Fe$_4$Pt$_5$Cu (P4/mmm) was studied in DFT-r2SCAN, where its number of electrons in occupied 3d states per Fe atom equals 6.5, its occupied Fe 3d band center relative to the Fermi level equals -3.34 eV, its number of electrons in occupied 5d states per Pt atom equals 9.1, its occupied Pt 5d band center relative to the Fermi level equals -3.67 eV, its number of electrons in occupied 3d states per Cu atom equals 9.7 and its occupied Cu 3d band center relative to the Fermi level equals -2.38 eV.
Within DFT-r2SCAN, LaHfRh (P4/nmm) is found to have a number of electrons in occupied 4d states per Rh atom of 8.3 and an occupied Rh 4d band center relative to the Fermi level of -2.98 eV.
Within DFT-r2SCAN, ScMnB$_4$ (P6/mmm) is found to have a number of electrons in occupied 3d states per Sc atom of 1.9, an occupied Sc 3d band center relative to the Fermi level of -2.86 eV, a number of electrons in occupied 3d states per Mn atom of 5.6, an occupied Mn 3d band center relative to the Fermi level of -2.93 eV, a number of electrons in occupied 2p states per B atom of 2.6 and an occupied B 2p band center relative to the Fermi level of -4.78 eV.
Within DFT-r2SCAN, SrAcScO$_4$ (I4mm) is found to have a number of electrons in occupied 2p states per O atom of 5.0 and an O 2p-band center vs. VBM (occupied states) of -1.42 eV.
Within r2SCAN+rVV10, BaLaRh (R$\bar{3}$m) is found to have a number of electrons in occupied 4d states per Rh atom of 8.6 and an occupied Rh 4d band center relative to the Fermi level of -2.39 eV.
Pd$_{15}$CuZn$_4$ (P4/mmm) was studied in DFT-r2SCAN, where its number of electrons in occupied 4d states per Pd atom equals 9.4, its occupied Pd 4d band center relative to the Fermi level equals -2.65 eV, its number of electrons in occupied 3d states per Cu atom equals 9.7, its occupied Cu 3d band center relative to the Fermi level equals -2.19 eV, its number of electrons in occupied 3d states per Zn atom equals 10 and its occupied Zn 3d band center relative to the Fermi level equals -7.02 eV.
Within DFT-r2SCAN, NbWMo$_2$ (F$\bar{4}$3m) is found to have a number of electrons in occupied 4d states per Nb atom of 4.2, an occupied Nb 4d band center relative to the Fermi level of -2.48 eV, a number of electrons in occupied 5d states per W atom of 4.9, an occupied W 5d band center relative to the Fermi level of -2.49 eV, a number of electrons in occupied 4d states per Mo atom of 5.2 and an occupied Mo 4d band center relative to the Fermi level of -2.57 eV.
InGaTe$_3$ (Cc) was studied in r2SCAN+rVV10, where its number of electrons in occupied 5s states per Te atom equals 1.7, its Te 5s-band center vs. VBM (occupied states) equals -11.04 eV, its number of electrons in occupied 5p states per Te atom equals 4.2 and its Te 5p-band center vs. VBM (occupied states) equals -2.56 eV.
Within r2SCAN+rVV10, K$_4$Ba$_2$GeSb$_4$ (Cc) is found to have a number of electrons in occupied 3p states per K atom of 6.0, a K 3p-band center vs. VBM (occupied states) of -14.71 eV, a number of electrons in occupied 5p states per Ba atom of 6.0, a Ba 5p-band center vs. VBM (occupied states) of -13.55 eV, a number of electrons in occupied 4s states per Ge atom of 1.4 and a Ge 4s-band center vs. VBM (occupied states) of -8.73 eV.
C$_{13}$H$_{10}$O$_3$S$_4$ (P$\bar{1}$) was studied in r2SCAN+rVV10, where its number of electrons in occupied 2p states per C atom equals 2.5, its C 2p-band center vs. VBM (occupied states) equals -6.53 eV, its number of electrons in occupied 1s states per H atom equals 0.6, its H 1s-band center vs. VBM (occupied states) equals -6.75 eV, its number of electrons in occupied 2p states per O atom equals 4.3 and its O 2p-band center vs. VBM (occupied states) equals -5.74 eV.
Li$_2$BaSrAsP (P3m1) was studied in DFT-r2SCAN, where its number of electrons in occupied 3p states per P atom equals 4.9 and its P 3p-band center vs. VBM (occupied states) equals -1.28 eV.
C28H24O4 (P-1) was studied in r2SCAN+rVV10, where its number of electrons in occupied 2p states per C atom equals 2.8, its C 2p-band center vs. VBM (occupied states) equals -5.35 eV, its number of electrons in occupied 1s states per H atom equals 0.7, its H 1s-band center vs. VBM (occupied states) equals -5.96 eV, its number of electrons in occupied 2p states per O atom equals 4.4 and its O 2p-band center vs. VBM (occupied states) equals -4.95 eV.
Within DFT-r2SCAN, Sr$_3$CaPt$_2$ (C2/m) is found to have a number of electrons in occupied 5d states per Pt atom of 9.6 and an occupied Pt 5d band center relative to the Fermi level of -2.79 eV.
Within DFT-r2SCAN, Nb$_4$CP$_2$ (P$\bar{6}$2m) is found to have a number of electrons in occupied 4d states per Nb atom of 4.3, an occupied Nb 4d band center relative to the Fermi level of -3.28 eV, a number of electrons in occupied 2p states per C atom of 3.2, an occupied C 2p band center relative to the Fermi level of -4.62 eV, a number of electrons in occupied 3p states per P atom of 3.5 and an occupied P 3p band center relative to the Fermi level of -4.74 eV.
LaNi$_3$CuAl (P$\bar{6}$m2) was studied in DFT-r2SCAN, where its number of electrons in occupied 5d states per La atom equals 2.4, its occupied La 5d band center relative to the Fermi level equals -2.90 eV, its number of electrons in occupied 4f states per La atom equals 0.2, its occupied La 4f band center relative to the Fermi level equals -1.95 eV, its number of electrons in occupied 3d states per Ni atom equals 8.9 and its occupied Ni 3d band center relative to the Fermi level equals -1.87 eV.
CaZrGe$_2$O$_7$ (C2) was studied in DFT-r2SCAN, where its number of electrons in occupied 4d states per Zr atom equals 1.7, its Zr 4d-band center vs. VBM (occupied states) equals -2.85 eV, its number of electrons in occupied 4s states per Ge atom equals 0.5, its Ge 4s-band center vs. VBM (occupied states) equals -6.76 eV, its number of electrons in occupied 4p states per Ge atom equals 1.0 and its Ge 4p-band center vs. VBM (occupied states) equals -3.67 eV.